Computed values

tetragonal AlAu2La2 [P4/mbm] by SevenNet-l3i5 (machine-learned potential) (remark: doubtful: it relaxed to a cell whose proportions differ from the given one's by over 8%) -> E_form -0.7 eV per atom
Pt16BiSb [C2/m] by PET-OMat-S (machine-learned potential) -> E_form 0.0 eV per atom